{"compound": "Zn2SnSiAs4", "space_group": "I-42m", "system": "+1.6% biaxial strain in the (001) plane, other dimensions held", "method": "DFT (r2SCAN)", "elastic strain energy [meV atom⁻¹]": 5.670, "mean in-plane stress (negative in compression) [GPa]": 2.355}
{"compound": "GeZr2S3Se3", "space_group": "P3m1", "system": "-1.5% biaxial strain in the (10-10) plane", "method": "DFT (LDA)", "elastic strain energy [meV atom⁻¹]": 2.868, "mean in-plane stress (negative in compression) [GPa]": -1.490}
{"compound": "barium fluorosilicate", "space_group": "R-3m", "system": "+1% uniaxial strain along [0001]", "method": "MS0", "elastic strain energy [meV atom⁻¹]": 0.228, "uniaxial stress (tension positive) [GPa]": 1.085}
{"compound": "InGa3P3Sb", "space_group": "Pm", "system": "+6.75% shear strain between [010] and [100]", "method": "BEEF-vdW", "elastic strain energy [meV atom⁻¹]": 12.34, "shear stress τ [GPa]": 2.373}